Relaxed structures from a DFT study of these cases:
- a Se vacancy with added 2 H near the interface of amorphous Al2O3 on monolayer WSe2
- a Se vacancy near the interface of amorphous Al2O3 on monolayer WSe2

They can include metastable forms and reference structures, such as a clean host or a free molecule. Learned potentials proposed many of the starting structures, and made any amorphous part.

A periodic cell (Al64H10O100Se31W16, net moment 2 μB), relaxed in r2SCAN+rVV10:
221
Lattice="13.1978 0 0 0 11.4296 0 0 0 19.3007" pbc="T T T"
Se 1.361 1.019 1.534
Se 4.647 1.024 1.548
Se 7.952 1.03 1.533
Se 11.226 1.002 1.45
Se 4.656 6.716 1.549
Se 2.991 9.588 1.543
Se 6.303 9.591 1.534
Se 9.599 9.581 1.511
Se 12.901 9.586 1.515
Se 2.995 3.874 1.564
Se 6.305 3.877 1.567
Se 9.594 3.891 1.587
Se 12.889 3.901 1.601
Se 1.342 6.726 1.582
Se 7.971 6.718 1.563
Se 11.252 6.726 1.583
W 12.85 0.09 3.142
W 2.994 0.065 3.21
W 6.303 0.072 3.201
W 9.65 0.075 3.152
W 11.234 2.846 3.184
W 1.345 2.91 3.23
W 4.647 2.923 3.228
W 7.964 2.924 3.229
W 3.013 5.774 3.232
W 6.309 5.783 3.23
W 4.65 8.63 3.198
W 7.964 8.644 3.2
W 1.338 8.656 3.215
W 11.25 8.655 3.2
W 9.612 5.773 3.254
W 12.884 5.779 3.259
H 11.234 1.011 4.058
Se 6.299 9.6 4.84
Se 1.279 0.996 4.86
Se 4.65 1.01 4.882
Se 8.015 1.001 4.854
Se 9.639 3.807 4.905
Se 12.855 3.801 4.896
Se 2.99 3.862 4.901
Se 6.304 3.873 4.893
Se 1.351 6.742 4.877
Se 4.664 6.737 4.886
Se 7.957 6.751 4.896
Se 11.248 6.764 4.908
Se 3.005 9.588 4.87
Se 9.631 9.635 4.851
Se 12.855 9.664 4.86
H 8.613 1.414 7.027
H 1.187 7.416 7.006
H 1.62 10.98 6.991
H 9.347 6.147 7.375
O 12.168 0.586 7.65
O 1.342 10.5 7.784
O 9.112 1.6 7.862
O 1.26 2.244 7.937
H 7.064 8.104 7.901
O 6.718 9.032 7.856
O 9.415 10.45 7.897
O 9.255 5.398 7.97
O 1.074 7.599 7.966
Al 10.476 0.496 8.126
O 3.957 7.416 8.12
O 6.547 0.308 8.245
O 6.662 6.181 8.219
O 6.892 3.399 8.339
O 11.883 8.996 8.336
O 4.167 1.874 8.398
O 11.468 3.183 8.427
O 11.82 5.979 8.378
Al 7.682 10.466 8.435
Al 12.832 2.171 8.46
Al 5.006 8.833 8.513
Al 12.853 10.539 8.486
O 4.197 4.681 8.565
O 4.051 10.285 8.586
Al 5.199 3.266 8.736
Al 12.626 7.394 8.71
Al 10.722 4.707 8.872
Al 7.743 4.992 8.86
Al 5.12 6.256 8.942
Al 4.959 0.359 8.953
Al 2.454 7.295 9.034
Al 2.477 1.972 9.076
Al 8.096 2.378 9.119
Al 10.361 9.505 9.112
Al 2.262 10.268 9.352
O 9.137 3.698 9.612
O 11.122 11.099 9.658
O 2.09 5.81 9.869
O 5.595 7.987 9.895
O 9.562 8.211 9.893
O 2.533 0.446 10.026
O 0.511 10.08 9.974
O 12.999 1.702 10.231
Al 3.384 4.589 10.22
O 2.665 8.648 10.194
O 8.092 10.379 10.159
O 2.321 3.138 10.442
O 5.157 3.299 10.546
O 13.119 7.415 10.457
O 7.576 1.629 10.575
O 4.962 0.56 10.7
O 7.407 5.02 10.694
O 10.454 5.482 10.688
O 4.71 5.829 10.695
Al 0.793 5.953 11.132
Al 11.788 0.715 11.164
Al 8.351 8.899 11.195
Al 9.034 4.428 11.315
O 13.079 4.411 11.259
Al 10.534 7.223 11.294
Al 13.003 9.199 11.361
Al 8.371 0.214 11.476
Al 0.743 2.75 11.503
Al 5.974 1.773 11.552
Al 5.842 4.674 11.634
Al 5.544 7.602 11.56
Al 3.372 0.546 11.655
O 10.052 0.896 11.659
O 11.274 8.842 11.686
O 8.927 7.406 12.019
Al 2.803 8.614 11.995
O 6.717 8.853 12.071
O 10.264 3.44 12.187
Al 11.554 4.68 12.18
O 12.465 10.804 12.235
O 3.443 10.294 12.397
O 1.709 0.951 12.547
O 1.829 6.168 12.488
O 1.121 8.831 12.542
O 8.911 10.057 12.495
O 6.884 0.409 12.561
O 12.385 1.81 12.653
O 6.454 3.234 12.669
O 6.252 6.306 12.678
O 11.537 6.447 12.652
O 4.175 7.734 12.673
O 4.157 1.818 12.786
O 1.628 3.413 13.061
O 4.34 4.709 13.051
O 8.571 5.073 13.143
Al 10.659 9.964 13.084
Al 10.402 1.877 13.232
Al 7.915 6.701 13.185
Al 0.155 0.464 13.484
Al 2.455 5.064 13.716
Al 7.121 9.584 13.671
O 8.569 2.154 13.777
O 12.061 4.255 13.831
Al 4.819 6.403 13.846
Al 2.59 1.908 13.886
Al 5.067 3.159 13.934
O 10.642 0.041 14.058
Al 7.902 3.761 14.079
Al 3.768 10.315 14.136
Al 7.346 0.964 14.155
Al 11.637 7.019 14.297
Al 0.996 8.921 14.291
Al 0.318 3.503 14.374
O 7.696 7.977 14.383
O 10.8 8.641 14.375
O 5.4 9.887 14.634
O 0.314 10.5 14.707
O 7.74 10.817 14.795
O 3.175 0.402 14.864
O 0.787 1.818 14.852
O 6.382 4.274 14.889
O 3.379 6.143 14.853
O 2.695 9.05 14.853
O 5.976 1.759 14.951
O 10.81 2.283 14.98
O 3.509 3.138 14.954
O 1.244 4.857 15.047
O 0.036 7.592 14.958
Al 11.049 4.011 15.314
O 10.885 5.883 15.454
O 5.652 6.908 15.497
Al 10.481 0.618 15.746
O 9.121 4.109 15.774
Al 7.373 7.591 16.123
Al 10.39 8.911 16.125
O 12.623 3.57 16.235
O 8.761 1.157 16.367
Al 4.195 6.38 16.376
Al 5.591 10.099 16.427
O 12.092 0.5 16.542
O 9.23 7.671 16.524
O 9.76 10.447 16.543
Al 0.028 10.54 16.546
Al 3.053 0.466 16.639
Al 6.423 4.66 16.598
Al 9.454 5.905 16.646
Al 8.064 10.869 16.55
Al 5.906 1.715 16.725
Al 0.163 1.825 16.665
Al 3.437 3.418 16.714
Al 0.707 4.764 16.719
Al 2.846 8.915 16.678
Al 0.014 7.767 16.792
O 7.009 9.174 16.838
O 7.591 5.93 16.897
O 11.976 9.03 16.886
Al 8.769 2.773 16.974
O 4.648 4.742 17.014
O 1.165 9.131 17.016
O 3.898 10.332 16.968
O 6.423 0.103 17.099
O 1.354 0.44 17.062
O 4.157 1.818 17.168
O 6.974 3.061 17.271
O 1.823 3.523 17.32
O 3.536 7.55 17.387
O 0.193 6.218 17.472
O 10.116 2.816 18.065
O 10.28 5.402 18.102
H 11.17 5.755 18.221
H 11.719 2.292 18.343
H 10.289 3.765 18.293
O 12.71 2.126 18.395
H 13.089 2.832 18.95

A periodic cell (Al64H10O100Se31W16, charge +1, net moment 1 μB), relaxed in r2SCAN+rVV10:
221
Lattice="13.1978 0 0 0 11.4296 0 0 0 19.3007" pbc="T T T"
Se 1.119 1.102 1.502
Se 4.357 1.094 1.513
Se 7.628 1.111 1.478
Se 10.94 1.067 1.517
Se 2.714 3.957 1.527
Se 6.005 3.951 1.541
Se 4.361 6.78 1.517
Se 7.69 6.779 1.546
Se 2.697 9.648 1.504
Se 6.01 9.652 1.499
Se 9.299 9.669 1.495
Se 12.608 9.653 1.483
Se 12.553 3.942 1.648
Se 9.322 3.952 1.603
Se 1.032 6.783 1.565
Se 10.953 6.819 1.6
W 9.233 0.19 3.141
W 12.678 0.159 3.121
W 2.726 0.127 3.187
W 6.006 0.146 3.173
W 1.101 2.995 3.216
W 4.348 2.989 3.203
W 7.651 2.983 3.211
W 2.718 5.841 3.208
W 6.014 5.856 3.207
W 1.047 8.727 3.189
W 4.354 8.695 3.161
W 7.664 8.714 3.175
W 10.954 8.771 3.206
W 10.881 2.866 3.281
W 9.318 5.844 3.265
W 12.582 5.862 3.27
H 11.885 1.46 4.089
H 10.094 1.408 4.212
Se 2.724 9.645 4.844
Se 5.992 9.661 4.819
Se 9.295 9.743 4.823
Se 12.592 9.757 4.849
Se 1.079 1.083 4.854
Se 4.365 1.077 4.861
Se 7.628 1.088 4.874
Se 2.718 3.948 4.899
Se 5.999 3.948 4.875
Se 9.285 3.896 4.939
Se 12.58 3.888 4.908
Se 1.068 6.82 4.864
Se 4.367 6.811 4.859
Se 7.649 6.83 4.887
Se 10.949 6.865 4.92
H 1.33 7.514 7.055
H 1.595 11.243 7.205
H 9.443 6.252 7.503
O 12.204 0.537 7.66
H 7.336 8.393 7.817
O 6.868 9.248 7.814
O 9.6 10.224 7.798
O 1.378 10.511 7.799
O 1.298 2.132 7.902
O 9.355 5.403 7.941
O 1.234 7.593 8.019
Al 10.517 0.348 8.149
O 6.758 6.07 8.124
O 4.114 7.434 8.127
O 8.992 1.094 8.219
O 6.498 0.362 8.266
O 11.558 3.196 8.325
O 6.964 3.333 8.32
O 11.935 5.959 8.33
O 12.026 8.914 8.325
O 4.176 1.865 8.398
Al 12.86 2.116 8.443
Al 7.914 10.803 8.382
O 4.286 4.662 8.533
Al 5.212 8.861 8.518
O 4.113 10.229 8.602
Al 12.899 10.507 8.573
Al 5.269 3.225 8.715
Al 12.77 7.342 8.738
Al 10.82 4.697 8.837
Al 7.835 4.912 8.814
Al 5.258 6.232 8.9
Al 4.948 0.341 8.978
Al 2.503 1.94 9.083
Al 8.158 2.29 9.119
Al 2.629 7.262 9.068
Al 10.468 9.368 9.064
Al 2.336 10.21 9.364
O 9.213 3.656 9.534
O 11.256 10.96 9.666
O 5.83 7.938 9.846
O 2.195 5.776 9.876
O 9.643 8.133 9.889
O 2.589 0.406 10.022
O 0.611 10.003 10.014
O 8.232 10.413 10.12
O 13.035 1.665 10.216
Al 3.489 4.538 10.2
O 2.783 8.608 10.227
O 2.354 3.114 10.427
O 5.168 3.306 10.537
O 0.002 7.356 10.486
O 7.613 1.67 10.643
O 4.989 0.546 10.722
O 7.482 4.957 10.662
O 10.536 5.443 10.659
O 4.8 5.841 10.657
Al 0.891 5.904 11.136
Al 8.4 8.888 11.136
Al 11.847 0.653 11.162
Al 9.119 4.375 11.247
O 13.143 4.38 11.269
Al 10.576 7.184 11.3
Al 13.069 9.14 11.388
Al 8.434 0.211 11.459
Al 0.787 2.718 11.507
Al 5.633 7.582 11.523
Al 6.019 1.736 11.556
Al 5.907 4.674 11.596
Al 3.41 0.52 11.667
O 10.123 0.853 11.658
O 11.34 8.788 11.711
O 8.962 7.384 11.995
Al 2.879 8.589 12.019
O 6.776 8.852 12.047
O 10.326 3.399 12.161
Al 11.612 4.647 12.185
O 12.531 10.76 12.246
O 3.499 10.276 12.416
O 1.898 6.142 12.506
O 8.954 10.017 12.5
O 6.939 0.366 12.566
O 1.761 0.924 12.552
O 12.449 1.773 12.645
O 1.196 8.795 12.561
O 6.487 3.216 12.652
O 6.328 6.275 12.658
O 11.555 6.4 12.671
O 4.265 7.71 12.657
O 4.203 1.807 12.8
O 4.397 4.691 13.039
O 1.684 3.382 13.069
O 8.635 5.028 13.131
Al 10.71 9.922 13.083
Al 10.475 1.849 13.229
Al 7.99 6.667 13.182
Al 0.209 0.425 13.483
Al 7.249 9.572 13.631
Al 2.525 5.039 13.725
O 8.62 2.127 13.792
O 12.11 4.214 13.842
Al 4.891 6.389 13.828
Al 2.633 1.883 13.895
Al 5.085 3.138 13.925
Al 7.833 3.691 13.893
O 10.703 0.006 14.056
Al 3.843 10.302 14.147
Al 7.394 0.926 14.153
Al 11.707 6.992 14.306
Al 1.073 8.896 14.301
Al 0.379 3.48 14.377
O 7.784 7.955 14.376
O 10.87 8.613 14.387
O 5.472 9.881 14.644
O 0.384 10.473 14.723
O 7.819 10.799 14.807
O 3.225 0.386 14.875
O 6.029 1.738 14.941
O 0.83 1.79 14.864
O 6.448 4.242 14.871
O 3.457 6.121 14.855
O 2.771 9.03 14.864
O 10.88 2.248 14.989
O 3.552 3.126 14.963
O 0.113 7.568 14.966
O 1.303 4.833 15.053
Al 11.11 3.991 15.337
O 11.008 5.878 15.506
O 5.741 6.879 15.482
Al 10.536 0.577 15.742
O 9.316 4.116 15.944
Al 7.46 7.566 16.118
Al 10.461 8.872 16.131
O 12.697 3.54 16.268
O 8.859 1.132 16.426
Al 4.289 6.363 16.369
Al 5.662 10.079 16.423
O 12.137 0.449 16.562
Al 3.11 0.455 16.645
Al 6.519 4.636 16.575
O 9.308 7.636 16.55
O 9.826 10.405 16.551
Al 0.09 10.5 16.55
Al 8.135 10.843 16.558
Al 5.976 1.699 16.713
Al 0.172 1.779 16.654
Al 3.515 3.419 16.723
Al 0.784 4.752 16.726
Al 9.558 5.866 16.697
Al 2.924 8.894 16.681
Al 0.083 7.736 16.789
O 7.079 9.15 16.85
O 7.668 5.908 16.917
O 12.048 8.999 16.905
Al 8.865 2.755 17.02
O 4.745 4.726 17.014
O 1.239 9.102 17.037
O 3.964 10.321 16.985
O 6.492 0.087 17.105
O 1.406 0.435 17.089
O 4.224 1.807 17.174
O 7.053 3.038 17.273
O 1.932 3.584 17.387
O 3.633 7.535 17.391
O 0.26 6.197 17.502
O 10.139 2.805 18.226
O 10.398 5.43 18.194
H 11.319 5.728 18.201
H 11.702 2.3 18.344
O 12.7 2.108 18.416
H 10.335 3.769 18.371
H 13.085 2.877 18.861

A periodic cell (Al64H10O100Se31W16, charge +2), relaxed in r2SCAN+rVV10:
221
Lattice="13.1978 0 0 0 11.4296 0 0 0 19.3007" pbc="T T T"
Se 11.04 1.131 1.427
Se 1.157 1.113 1.529
Se 4.453 1.135 1.534
Se 7.774 1.132 1.507
Se 2.8 3.986 1.538
Se 6.117 3.987 1.548
Se 4.466 6.832 1.523
Se 7.78 6.843 1.539
Se 2.801 9.708 1.525
Se 6.111 9.71 1.515
Se 9.399 9.736 1.5
Se 12.713 9.742 1.503
Se 9.417 4.011 1.565
Se 12.667 4.025 1.569
Se 1.146 6.854 1.554
Se 11.054 6.867 1.561
W 9.464 0.226 3.142
W 12.635 0.226 3.143
W 2.803 0.178 3.206
W 6.122 0.189 3.188
W 1.131 3.024 3.2
W 4.453 3.035 3.208
W 7.789 3.019 3.207
W 11.042 2.955 3.167
W 2.816 5.89 3.203
W 6.122 5.899 3.206
W 9.421 5.901 3.237
W 12.685 5.911 3.236
W 4.459 8.746 3.179
W 1.146 8.782 3.2
W 7.766 8.766 3.187
W 11.06 8.804 3.182
H 11.042 1.132 4.096
Se 1.087 1.127 4.844
Se 1.162 6.86 4.85
Se 6.103 9.717 4.835
Se 9.43 9.771 4.821
Se 12.668 9.787 4.846
Se 4.465 1.13 4.869
Se 7.818 1.123 4.856
Se 9.443 3.93 4.879
Se 12.663 3.934 4.865
Se 2.789 3.978 4.874
Se 6.121 3.984 4.869
Se 4.47 6.846 4.86
Se 7.761 6.868 4.878
Se 11.054 6.902 4.893
Se 2.82 9.697 4.859
H 1.277 7.466 7.04
H 1.607 11.062 7.074
H 9.35 6.273 7.428
O 12.176 0.552 7.675
O 6.749 8.964 7.818
O 1.344 10.49 7.803
O 1.299 2.206 7.926
H 7.084 8.033 7.89
O 9.447 10.267 7.883
O 9.429 1.599 8.016
O 9.302 5.475 7.96
O 1.171 7.597 8.001
Al 10.467 0.294 8.116
H 10.704 2.724 8.07
O 4.022 7.371 8.134
O 6.571 0.217 8.215
O 6.712 6.13 8.191
O 6.987 3.347 8.322
O 11.519 3.264 8.268
O 11.937 5.95 8.349
O 11.947 8.921 8.317
O 4.221 1.835 8.38
Al 12.88 2.085 8.444
Al 7.718 10.396 8.43
Al 5.06 8.793 8.538
O 4.266 4.622 8.552
O 4.081 10.236 8.578
Al 12.865 10.495 8.56
Al 5.288 3.212 8.726
Al 12.73 7.365 8.741
Al 7.795 4.948 8.849
Al 5 0.309 8.942
Al 10.736 4.847 8.919
Al 5.181 6.203 8.94
Al 8.256 2.32 9.048
Al 2.535 1.937 9.07
Al 2.537 7.252 9.076
Al 10.416 9.372 9.122
Al 2.307 10.223 9.363
O 9.234 3.743 9.556
O 11.202 10.953 9.653
O 2.142 5.755 9.868
O 5.68 7.944 9.906
O 9.613 8.116 9.931
O 2.574 0.412 10.019
O 0.574 10.012 10
O 12.971 1.687 10.194
Al 3.438 4.532 10.207
O 2.742 8.612 10.217
O 8.142 10.317 10.15
O 2.36 3.089 10.437
O 7.666 1.613 10.521
O 5.223 3.254 10.534
O 13.188 7.364 10.48
O 5.009 0.535 10.687
O 7.459 4.97 10.683
O 10.522 5.483 10.687
O 4.752 5.785 10.682
Al 0.858 5.897 11.148
Al 11.824 0.654 11.169
Al 8.399 8.858 11.222
Al 9.093 4.409 11.3
O 13.122 4.361 11.256
Al 8.437 0.177 11.442
Al 10.585 7.194 11.354
Al 13.065 9.149 11.395
Al 6.076 1.739 11.484
Al 0.781 2.69 11.533
O 10.108 0.863 11.644
Al 5.88 4.647 11.619
Al 5.606 7.58 11.577
Al 3.424 0.525 11.655
O 11.341 8.792 11.717
Al 2.869 8.589 12.017
O 8.976 7.37 12.065
O 6.768 8.827 12.103
O 10.318 3.407 12.158
Al 11.618 4.635 12.21
O 12.524 10.764 12.237
O 3.499 10.273 12.408
O 6.95 0.405 12.515
O 1.738 0.93 12.531
O 1.885 6.118 12.502
O 8.983 10.03 12.484
O 12.441 1.773 12.63
O 6.502 3.193 12.648
O 1.188 8.79 12.562
O 6.31 6.265 12.675
O 11.585 6.394 12.684
O 4.234 7.695 12.686
O 4.175 1.793 12.795
O 4.397 4.664 13.043
O 1.666 3.378 13.077
O 8.62 5.013 13.138
Al 10.708 9.918 13.102
Al 10.458 1.847 13.232
Al 7.968 6.646 13.22
Al 0.193 0.422 13.49
Al 2.507 5.022 13.733
Al 7.154 9.513 13.719
O 8.621 2.116 13.79
Al 2.62 1.87 13.89
Al 5.076 3.1 13.915
Al 7.833 3.676 13.927
O 12.104 4.201 13.852
Al 4.878 6.354 13.854
O 10.71 0.009 14.052
Al 7.387 0.916 14.123
Al 3.822 10.289 14.148
Al 11.707 6.981 14.325
Al 1.06 8.885 14.308
Al 0.369 3.471 14.399
O 7.758 7.925 14.416
O 10.86 8.599 14.394
O 5.452 9.849 14.655
O 0.365 10.461 14.719
O 7.793 10.787 14.786
O 3.21 0.369 14.87
O 6.023 1.718 14.926
O 0.816 1.773 14.857
O 6.432 4.23 14.874
O 3.443 6.094 14.866
O 2.757 9.018 14.867
O 10.873 2.241 14.987
O 3.54 3.107 14.96
O 0.107 7.557 14.979
O 1.291 4.827 15.064
Al 11.098 3.978 15.345
O 10.99 5.863 15.505
O 5.724 6.851 15.508
Al 10.53 0.572 15.742
O 9.285 4.103 15.919
Al 10.447 8.856 16.142
Al 7.445 7.54 16.161
O 12.688 3.527 16.265
O 8.845 1.121 16.411
Al 4.264 6.34 16.387
Al 5.642 10.063 16.449
O 9.809 10.395 16.53
Al 8.12 10.839 16.544
Al 3.097 0.44 16.644
O 12.127 0.441 16.565
Al 6.497 4.622 16.582
O 9.294 7.62 16.568
Al 0.075 10.489 16.554
Al 5.963 1.685 16.702
Al 0.173 1.765 16.657
Al 3.5 3.397 16.722
Al 0.773 4.739 16.738
Al 9.545 5.849 16.703
Al 2.906 8.879 16.687
Al 0.071 7.725 16.805
O 7.657 5.884 16.939
O 12.032 8.986 16.913
O 7.065 9.138 16.853
Al 8.847 2.742 17.011
O 4.724 4.704 17.023
O 1.224 9.093 17.041
O 3.947 10.306 16.988
O 6.48 0.074 17.097
O 1.395 0.417 17.084
O 4.214 1.787 17.166
O 7.038 3.02 17.265
O 1.911 3.551 17.38
O 3.609 7.52 17.399
O 0.242 6.182 17.512
O 10.143 2.795 18.191
O 10.408 5.407 18.181
H 11.328 5.708 18.176
H 11.722 2.304 18.331
H 10.339 3.759 18.342
O 12.716 2.104 18.409
H 13.116 2.87 18.847

A periodic cell (Al64H10O100Se31W16, charge +1, net moment 1 μB), relaxed in r2SCAN+rVV10:
221
Lattice="13.1978 0 0 0 11.4296 0 0 0 19.3007" pbc="T T T"
Se 1.358 1.107 1.484
Se 4.626 1.109 1.525
Se 7.929 1.115 1.514
Se 11.212 1.081 1.479
Se 2.951 3.955 1.544
Se 6.265 3.97 1.549
Se 4.623 6.799 1.531
Se 12.873 9.642 1.467
Se 2.966 9.663 1.515
Se 6.278 9.678 1.52
Se 9.566 9.717 1.529
Se 9.563 3.977 1.59
Se 12.811 3.964 1.606
Se 1.301 6.791 1.559
Se 7.942 6.816 1.555
Se 11.208 6.817 1.579
W 12.89 0.134 3.082
W 2.969 0.147 3.179
W 6.281 0.166 3.188
W 9.591 0.251 3.178
W 11.133 2.904 3.211
W 1.3 2.98 3.208
W 4.607 3.006 3.207
W 7.916 3.001 3.219
W 2.975 5.853 3.212
W 6.275 5.873 3.216
W 12.84 5.862 3.248
W 1.306 8.729 3.185
W 4.621 8.715 3.178
W 7.929 8.742 3.196
W 11.226 8.756 3.189
W 9.57 5.865 3.257
H 10.769 1.328 4.218
Se 1.259 1.068 4.833
Se 2.972 9.67 4.841
Se 6.262 9.694 4.833
Se 12.843 9.748 4.834
Se 9.6 9.758 4.824
Se 4.613 1.094 4.859
Se 7.934 1.113 4.883
Se 2.946 3.941 4.879
Se 9.558 3.907 4.914
Se 12.806 3.874 4.872
Se 6.255 3.962 4.879
Se 1.319 6.823 4.856
Se 4.624 6.822 4.866
Se 7.914 6.848 4.891
Se 11.213 6.862 4.903
H 1.248 7.431 7.022
H 1.599 10.953 7.006
H 9.3 6.239 7.382
O 12.147 0.558 7.672
O 6.712 8.98 7.831
O 1.324 10.484 7.803
O 1.26 2.241 7.937
H 7.054 8.051 7.885
O 9.409 10.274 7.886
O 9.397 1.602 8.038
O 9.262 5.479 7.969
O 1.132 7.584 7.984
Al 10.436 0.297 8.1
H 10.659 2.726 8.078
O 3.983 7.378 8.134
O 6.542 0.242 8.23
O 6.673 6.137 8.201
O 11.474 3.267 8.277
O 6.948 3.354 8.333
O 11.914 8.926 8.314
O 4.183 1.844 8.387
Al 12.841 2.096 8.435
O 11.902 5.949 8.374
Al 7.683 10.412 8.426
Al 5.023 8.8 8.533
Al 12.84 10.497 8.538
O 4.228 4.631 8.56
O 4.052 10.247 8.587
Al 5.249 3.222 8.727
Al 12.696 7.369 8.729
Al 4.967 0.322 8.945
Al 10.693 4.848 8.92
Al 7.756 4.954 8.852
Al 5.14 6.212 8.941
Al 2.496 1.948 9.068
Al 8.215 2.323 9.053
Al 2.494 7.259 9.067
Al 10.384 9.38 9.113
Al 2.276 10.234 9.359
O 9.191 3.748 9.565
O 11.167 10.959 9.647
O 2.11 5.765 9.873
O 5.635 7.954 9.906
O 9.578 8.131 9.933
O 2.538 0.422 10.02
O 0.538 10.03 9.993
O 12.933 1.699 10.191
Al 3.404 4.539 10.213
O 2.699 8.62 10.213
O 8.096 10.329 10.152
O 2.325 3.097 10.443
O 7.628 1.626 10.534
O 5.185 3.264 10.539
O 13.158 7.379 10.473
O 4.973 0.547 10.692
O 7.42 4.981 10.689
O 10.477 5.49 10.693
O 4.719 5.795 10.688
Al 0.819 5.909 11.143
Al 11.787 0.658 11.156
Al 8.359 8.87 11.218
Al 9.05 4.413 11.305
O 13.082 4.373 11.252
Al 10.544 7.205 11.35
Al 8.398 0.186 11.443
Al 13.03 9.16 11.385
Al 6.038 1.75 11.494
Al 0.74 2.702 11.527
O 10.073 0.869 11.64
Al 5.847 4.652 11.625
Al 5.564 7.581 11.573
Al 3.387 0.536 11.655
O 11.308 8.799 11.718
Al 2.83 8.6 12.011
O 8.937 7.382 12.064
O 6.727 8.832 12.1
O 10.28 3.415 12.158
Al 11.577 4.646 12.204
O 12.488 10.774 12.231
O 3.462 10.281 12.406
O 6.911 0.407 12.521
O 1.703 0.935 12.533
O 1.84 6.126 12.504
O 8.948 10.039 12.479
O 12.405 1.782 12.627
O 1.149 8.801 12.559
O 6.468 3.205 12.657
O 6.268 6.272 12.679
O 11.547 6.405 12.679
O 4.192 7.703 12.684
O 4.139 1.802 12.797
O 4.356 4.673 13.044
O 1.624 3.386 13.075
O 8.581 5.025 13.14
Al 10.671 9.926 13.098
Al 10.421 1.853 13.223
Al 7.927 6.657 13.215
Al 0.155 0.432 13.487
Al 2.463 5.028 13.732
Al 7.104 9.521 13.716
O 8.585 2.122 13.776
O 12.065 4.211 13.845
Al 2.581 1.879 13.891
Al 5.045 3.11 13.918
Al 4.834 6.362 13.853
O 10.674 0.016 14.049
Al 7.821 3.693 13.967
Al 7.355 0.924 14.127
Al 3.779 10.296 14.147
Al 11.662 6.99 14.321
Al 1.017 8.892 14.306
Al 0.326 3.476 14.398
O 7.71 7.933 14.411
O 10.815 8.607 14.391
O 5.409 9.855 14.652
O 0.324 10.47 14.714
O 7.752 10.788 14.782
O 3.174 0.377 14.87
O 5.988 1.724 14.928
O 0.783 1.782 14.856
O 6.388 4.239 14.879
O 3.397 6.103 14.862
O 2.715 9.025 14.864
O 10.829 2.25 14.976
O 3.504 3.115 14.958
O 0.061 7.565 14.975
O 1.249 4.832 15.064
Al 11.052 3.983 15.335
O 10.931 5.864 15.488
O 5.674 6.863 15.506
Al 10.495 0.585 15.739
O 9.207 4.1 15.868
Al 10.404 8.868 16.14
Al 7.397 7.548 16.155
O 12.638 3.536 16.254
O 8.791 1.129 16.381
Al 4.215 6.346 16.385
Al 5.601 10.068 16.448
O 9.77 10.409 16.529
Al 8.079 10.846 16.541
Al 3.058 0.443 16.645
O 12.095 0.462 16.556
Al 6.446 4.627 16.588
O 9.249 7.629 16.554
Al 0.036 10.504 16.552
Al 5.921 1.688 16.705
Al 0.155 1.786 16.67
Al 3.452 3.395 16.72
Al 0.721 4.738 16.737
Al 9.489 5.857 16.683
Al 2.862 8.887 16.687
Al 0.029 7.735 16.806
O 7.024 9.145 16.846
O 7.609 5.891 16.926
O 11.99 8.997 16.904
Al 8.796 2.745 16.995
O 4.671 4.709 17.02
O 1.181 9.102 17.03
O 3.908 10.31 16.983
O 6.439 0.078 17.093
O 1.359 0.417 17.076
O 4.173 1.791 17.162
O 6.991 3.026 17.262
O 1.848 3.517 17.35
O 3.561 7.524 17.394
O 0.206 6.19 17.499
O 10.107 2.783 18.145
O 10.336 5.393 18.152
H 11.243 5.722 18.209
H 11.702 2.279 18.345
H 10.298 3.74 18.328
O 12.697 2.104 18.407
H 13.079 2.839 18.916
